DFT results

## TaVP₄ (space group #26)
Meep, on r²SCAN results
wire-grid polarizer extinction ratio at 365 nm: 42.6 dB
wire grid polarizer transmission (365 nm): 61 %